When the (111) surface plane of Al1 Fe2 Hf1 in Fm$\bar{3}$m, cubic is calculated with r2SCAN meta-GGA, the surface energy is 2.1 J/m2.
We ran r2SCAN meta-GGA on the (112) surface plane of Ag8 Ga1 Zn2 in C2/m, monoclinic and found that its surface energy is 0.9 J/m2.
We ran r2SCAN meta-GGA on the (211) surface plane of Co2 Ga1 Sn1 in Fm$\bar{3}$m, cubic and found that its surface energy is 1.3 J/m2.
When the (110) surface plane of In1 Nb48 Si15 in P1, triclinic is calculated with r2SCAN meta-GGA, the surface energy is 2.1 J/m2.
When the (311) surface plane of Ni3 O4 in Fd$\bar{3}$m, cubic is calculated with r2SCAN meta-GGA, the surface energy is 1.4 J/m2.
We ran r2SCAN meta-GGA on the (001) surface plane of Ca2 H1 Sb1 in P4/nmm, tetragonal and found that its surface energy is 0.5 J/m2.
We ran r2SCAN meta-GGA on the (210) surface plane of Au1 In3 in P4$_{2}$/n, tetragonal (remark: perhaps lowered by a distortion) and found that its surface energy is 0.4 J/m2.
We ran r2SCAN+rVV10 on the (100) surface plane of As1 Na1 O5 Sn1 in C2/c, monoclinic and found that its surface energy is 0.8 J/m2.
When the (10$\bar{1}$7) surface plane of Sb1 Te2 Tl1 in R$\bar{3}$m, rhombohedral is calculated with r2SCAN+rVV10, the surface energy is 0.3 J/m2.
When the (111) surface of Heusler LiNi2Ge in Fm-3m (no spin) is calculated with r2SCAN meta-GGA, the surface energy is 1.3 J/m2.
We ran r2SCAN meta-GGA on the (013) surface of CaAgSb in Pnma and found that its surface energy is 0.7 J/m2.
When the (100) surface plane of Br3 In1 Mg1 in Pnma, orthorhombic is calculated with r2SCAN+rVV10, the surface energy is 0.3 J/m2.
We ran r2SCAN+rVV10 on the (111) surface of Cu2ZnGeTe3S in Cm and found that its surface energy is 0.6 J/m2.
When the (10$\bar{1}$) surface plane of Be8 Cd15 O24 Ru1 in P1, triclinic is calculated with r2SCAN meta-GGA (remark: may be polar), the surface energy is 0.9 J/m2.
We ran r2SCAN meta-GGA on the (110) surface plane of Al1 B3 Co10 in Fm$\bar{3}$m, cubic and found that its surface energy is 2.5 J/m2.
We ran r2SCAN meta-GGA on the (001) surface plane of orthorhombic IrSi and found that its surface energy is 2.3 J/m2.